the reaction H2O* + I* → HI* + OH* on Al/Sc-terminated Al3Sc(111) / rev-vdW-DF2 / O-H distance in the transition state (breaking bond) 1.69 Å / H-I distance in the transition state (forming bond) 1.72 Å / magnitude of the transition state's imaginary frequency (rigid slab) 60 cm-1 / net Bader charge on the adsorbate in the transition state -0.87 e / zero-point correction to the forward barrier -0.12 eV
ionizing electron–C3F3 collision in the gas phase that yields the CF2 cation, a neutral C2F fragment and 2 free electrons, parent molecule: trifluoropropargyl radical / r²SCAN-D4//ωB97X-D3(BJ) (remark: not checked against measurements) / thermochemical threshold energy at 0 K 15.45 eV
gaseous SiH2(OMe2)⁺, doublet, cation of: (dimethyl ether)dihydridosilicon / ωB97X-D3(BJ) / Si-H distance (center to ligand) 1.478 Å / Si-O distance 1.784 Å / H-Si-H angle 116 degrees / H-Si-O angle 101 degrees
an adatom of Ga on free-standing monolayer GaTe / r²SCAN+rVV10 (remark: not checked against measurements) / binding energy of the free neutral atom to the sheet (positive if bound) 1.07 eV
O vacancy with added N near the amorphous Al2O3/amorphous SiO2 interface, 1.2 Å into the amorphous Al2O3 from interface 1 / HSE (remark: one site in one model; this method missed its lab check) / isotropic N-14 hyperfine coupling of the atom with the most spin (charge state 0) 23.3 MHz
amorphous InGaZnO4, O atom (neighbours Zn at 1.95 Å (which has 4 O), Zn at 2.04 Å (4 O), In at 2.13 Å (5 O), In at 2.38 Å (6 O); 2.61 Å from the defect) at interstitial H (charge 0; as H on metal; nearest metals Zn at 1.7 Å, In at 1.9 Å, Ga at 2.8 Å, Zn at 2.8 Å and In at 2.9 Å) / r²SCAN (remark: a learned potential made the glass; the structure isn't a minimum in HSE06; this form is never the stable one in HSE06) / net s spin on the atom (in its PAW sphere) 0.002 electrons / net p spin on the atom (in its PAW sphere) 0.061 electrons
gas-phase reaction between SiCl(CH3)3 and SiCl2 yielding the insertion product CH3Si(CH3)2SiCl3 / transition-state theory with Eckart tunneling on PW6B95-D3(BJ)//ωB97X-D3(BJ) (remark: the same calculation in ωB97M-V missed its lab check on rates; may be far slower at low pressure) / log10 of the rate constant in cm³ molecule⁻¹ s⁻¹ (100 °C, high-pressure limit) -21.3 / log10 of the rate constant in cm³ molecule⁻¹ s⁻¹ (200 °C, high-pressure limit) -20.0 / log10 of the rate constant in cm³ molecule⁻¹ s⁻¹ (300 °C, high-pressure limit) -19.2 / log10 of the rate constant in cm³ molecule⁻¹ s⁻¹ (400 °C, high-pressure limit) -18.5
clean TiN(100), reaction [C5H4N]* + Ru(chd)(CO)3 → [C5H4N]Ru(chd)(CO)2* + CO (Ru(chd)(CO)3 = tricarbonyl(1,3-cyclohexadiene)ruthenium) at a full inhibitor layer of pyridine (bound by pyridine → C5H4N* + ½ H2; 4.5 per nm²), 1.78 nm² cell / rev-vdW-DF2//r²SCAN+rVV10 (remark: not checked against measurements; from a constrained structure, not a true saddle; its electronic state is in doubt) / activation barrier (from the adsorbed state) 6.59 eV
isolated neutral In–Bi atom pair, lowest electronic state found, classical scattering by the repulsive part of the potential, by centre-of-mass energy / scalar-relativistic MP2 (remark: not checked against measurements) / momentum-transfer cross section (at 100 eV) 5.87 Å² / momentum-transfer cross section (at 300 eV) 3.93 Å²
cleavage of bromine from surface-bound MoOBr4, with MoOBr3 and Br both staying adsorbed, on tetragonal MoSi2(112) terminated by silicon / harmonic transition-state theory on rev-vdW-DF2 (remark: this method missed its lab check on barriers; the surface itself rearranges; further bonds break past the saddle) / log10 of the forward rate constant in s⁻¹ (200 °C) 11.6 / log10 of the forward rate constant in s⁻¹ (300 °C) 11.8 / log10 of the forward rate constant in s⁻¹ (400 °C) 12.0
Al-V co-doped m-ZrO2 (P21/c), 6.25 cat% Al and 6.25 cat% V, stress-free, one quasi-random Zr28Al2V2O64 cell / GGA-PBEsol / mean static permittivity (at fixed strain) 22.9 / lowest principal static permittivity (at fixed strain) 17.5 / middle principal static permittivity (at fixed strain) 25.1 / highest principal static permittivity (at fixed strain) 26.1
gaseous MgBr(OH), name: bromo(hydroxo)magnesium / ωB97M-V without VV10//ωB97X-D3(BJ) (remark: not checked against measurements) / mean static electronic polarizability 7.06 Å³
monoclinic ZrO2 [P21/c], Ge on Zr's site, net spin 1 μB at charge -1 and 0 μB at charge -2 / HISS (remark: one charge is never the lowest (negative U); such barriers missed their lab check, and real ones can be far lower) / classical capture barrier from the configuration-coordinate curves (electron capture at charge -1) 0.13 eV / Marcus capture barrier (electron capture at charge -1) 0.10 eV
CaF2 [Fm-3m], O on F's site, charge -1, atom: F with 4 Ca at 2.29 to 2.39 Å and 1 O at 2.83 Å, 2.8 Å from the defect / PBEsol ΔSCF on r²SCAN geometries (remark: such values missed their lab check, which had only other elements) / core-level F 1s binding-energy shift (relative to the perfect crystal) -0.70 eV
Si dangling bond (backed by two Si and one Ge) with added H near the interface of HfO2/SiO2 on Si0.75Ge0.25(001) strained to Si, 0.5 Å into the Si0.75Ge0.25 from interface 1, the upper (001) face of Si0.75Ge0.25 against SiO2 / HSE (remark: one site in one model; a lower structure may be missing; this method missed its lab check) / binding energy (positive if bound) relative to interstitial H 6.6 Å into the Si0.75Ge0.25 (Fermi level at the VBM of Si0.75Ge0.25) 2.27 eV / binding energy (positive if bound) relative to interstitial H 6.6 Å into the Si0.75Ge0.25 (Fermi level at mid-gap of Si0.75Ge0.25) 2.72 eV / binding energy (positive if bound) relative to interstitial H 6.6 Å into the Si0.75Ge0.25 (Fermi level at the CBM of Si0.75Ge0.25) 2.01 eV
gas-phase dissociative ionization e⁻ + AlMe2(SMe) → AlMe(SMe) + CH3⁺ + 2 e⁻ / ωB97M-V//ωB97X-D3(BJ) (remark: not checked against measurements) / thermochemical threshold energy at 0 K 13.34 eV
a-Si3N4 with an areal density of 4.3 per nm² for NH2 and 4.3 per nm² for NH, reaction [C2H3O2]* + Ru(EtCp)(NC4H4) → EtCp* + [C2H3O2]Ru(NC4H4) (Ru(EtCp)(NC4H4) = (ethylcyclopentadienyl)(pyrrolyl)ruthenium) at a full inhibitor layer of acetic acid (bound by AcOH + NH2* → C2H3O2* + NH3; 4.3 per nm²), less one molecule per cell,, 1.16 nm² cell, gas at 10 Pa / transition-state theory on r²SCAN+rVV10 (remark: not checked against measurements; from a constrained structure, not a true saddle; its edge-sharing tetrahedra may be unusually reactive; one patch of a glass that a learned potential made; the final products' energy is unknown; the slab has a lower form; with estimated vibrations) / log10 of the net rate per site in s⁻¹, ignoring competing reactions (150 °C) -52.6 / log10 of the net rate per site in s⁻¹, ignoring competing reactions (250 °C) -42.9 / log10 of the net rate per site in s⁻¹, ignoring competing reactions (350 °C) -36.3
lanthanum-doped Hf0.75Zr0.25O2 in the polar Pca2_1 phase, La on 6.25% of cation sites with compensating V_O on 1.56% of O sites, stress-free, one quasi-random Hf23Zr7La2O63 cell, single domain, axis 1 the long one and 3 along the polarization as counted from fluorite / r²SCAN+rVV10 (remark: not checked against measurements) / piezoelectric constant e33 -1.48 C/m² / piezoelectric constant e31 -1.57 C/m² / piezoelectric constant e32 -1.60 C/m² / piezoelectric constant e15 -0.28 C/m² / piezoelectric constant e24 0.62 C/m²
H interstitial in amorphous In-Ga-O (In:Ga = 1:1) / DD-PBE0 + transition-state theory with r²SCAN prefactors (remark: a learned potential made the glass; the activation energy is too high, to judge by measurements) / standard deviation over samples of the activation energy of the defect's diffusivity (charge +1, 100 to 400 °C) 0.12 eV
surface-fluorinated monoclinic ZrO2(-111) (F coverage: 18.0 atoms/nm²), reaction ZrI* + F* + HI(g) → ZrI2* + HF(g) at a top Zr atom (originally bonded to already come out onto the surface, 6.4 Å from its site, and has 6 F), in a rebuilt form of the surface, 1.33 nm² cell / HSE06-D3(BJ)//r²SCAN+rVV10 (remark: not checked against measurements; a state may be metastable; the surface has many rebuilt forms, and lower ones may exist; the surface is metastable, as it has a lower form) / reaction energy of the ligand's uptake 0.20 eV
amorphous Si40O40N18C10H14 cell representing SiOCN with 11 at.% H, reaction Si-O + HF → Si-F + H-O of one molecule with one Si-O bond, at one 1.63 Å bond picked for a low transition state, with the attacked Si bonded to 4 O, and the leaving O to 2 Si at an angle of 144° to the bond / rev-vdW-DF2 on r²SCAN+rVV10 geometries (remark: the same calculation in r2SCAN+rVV10 missed its lab check on reaction energies; the glass is a bond-switching model) / reaction energy (from the free gas and the empty glass, negative if favourable) -1.13 eV
β-Ga2O3 [C2/m], N on O's site next to a vacancy of Ga, in its lowest form at each charge / HSE (remark: the supercell may bias an open shell's anisotropy; its two charges lie on unlike sites or axes; not checked against measurements) / transition level above the valence band top at a hydrostatic volume change of -1.5% (+4/+3) 1.681 eV / transition level above the valence band top at a hydrostatic volume change of +1.5% (+4/+3) 1.846 eV / transition level above the valence band top at -2% biaxial strain in the (001) plane (+4/+3) 1.564 eV / transition level above the valence band top at +2% biaxial strain in the (001) plane (+4/+3) 1.885 eV / transition level above the valence band top at -1% strain under uniaxial stress along [100] (+4/+3) 1.751 eV / transition level above the valence band top at +1% strain under uniaxial stress along [100] (+4/+3) 1.775 eV
surface decomposition of CH2NH* to CH2N* + H* on the Al termination of RuAl(100) / RPBE//rev-vdW-DF2 (remark: not checked against measurements) / reaction energy (each species adsorbed separately) 0.16 eV
gas-phase ion-pair formation e⁻ + TeCl(NEtMe) → TeCl⁻ + NEtMe⁺ (rearranged) + e⁻ / r²SCAN-D4//ωB97X-D3(BJ) (remark: not checked against measurements) / thermochemical threshold energy at 0 K 4.90 eV
isolated neutral Sc–Sn atom pair, lowest electronic state found, the interaction energy over the bare nuclei's repulsion / scalar-relativistic r²SCAN (remark: not checked against measurements) / screening function (1.2 Å apart) 0.00583 / screening function (1.3 Å apart) 0.00425 / screening function (1.4 Å apart) 0.00307 / screening function (1.5 Å apart) 0.00218 / screening function (1.6 Å apart) 0.00151 / screening function (1.8 Å apart) 0.000656
ZrO2 in the polar orthorhombic Pca2_1 structure with Ge replacing 6.25% of the cations, the dopants filling adjacent (001) cation planes of the polar phase in turn, stress-free, Zr30Ge2O64 cell, uniform polarization reversal through the tetragonal structure / r²SCAN+rVV10 / mean travel of the anions relative to the cations 0.454 Å / effective charge of an anion over its travel -1.94 e
reaction [Pb(H2O)6]²⁺ + C2H6O7P2²⁻ ⇌ [Pb(C2H6O7P2)(H2O)3] + 3 H2O in aqueous solution, ligand, in any protonation state: 1-hydroxyethane-1,1-diphosphonate / ωB97M-V/C-PCM//B3LYP-D4 with no outer waters (remark: the same calculation in ωB97M-V/SMD missed its lab check) / log10 of the binding constant at 25 °C 23.2
diamond (C), W_C, in its lowest form at each charge / DD-r²SCAN / transition level above valence band (0/-1) 4.48 eV / pressure coefficient of the transition level's height above the valence band (0/-1) 2 meV/GPa / pressure coefficient of the transition level's depth below the conduction band (0/-1) 4 meV/GPa
bare Pt(111) surface, MoOCl4 adsorbed, 1.07 nm² cell / transition-state theory on rev-vdW-DF2//r²SCAN+rVV10 (remark: this method missed its lab check on desorption; its electronic state is in doubt) / Arrhenius activation energy of molecular desorption (250 °C) 1.69 eV / log10 of the rate constant of molecular desorption in s⁻¹ (150 °C) -3.0 / log10 of the rate constant of molecular desorption in s⁻¹ (250 °C) 0.9 / log10 of the rate constant of molecular desorption in s⁻¹ (350 °C) 3.5 / log10 of the rate constant of molecular desorption in s⁻¹ (450 °C) 5.3
ZnS [F-43m, no. 216], γ-line for a rigid shift of 1/2[1-10] on the (111) plane, in the shuffle set, under 2% tensile biaxial strain in the plane / HSE06 on r²SCAN geometries (remark: not checked against measurements) / unstable stacking fault energy (relaxed only along the normal) 995 mJ/m²
the reaction Al(CH3)3* + TaCl5* → Al(CH3)3Cl* + TaCl4* on Al-terminated Al3Ta(110) / rev-vdW-DF2 (remark: this method puts whole depositions too far uphill; the program warned about an electronic state) / reaction energy (each species adsorbed separately) -0.57 eV
dried amorphous SiO2 surface with strained, exposed Si and a free OH density of 1.4 nm⁻², reacted SiH4 (split into SiH3 (on O) and H (on Si)), coverage 0.69 per nm² / r²SCAN on r²SCAN+rVV10 geometries (remark: one small patch, and a learned potential made the glass; the surface is metastable, as it has a lower form; other products may be lower) / shift of the vacuum level by the adsorbate (relative to the adsorbate-free surface) -0.30 eV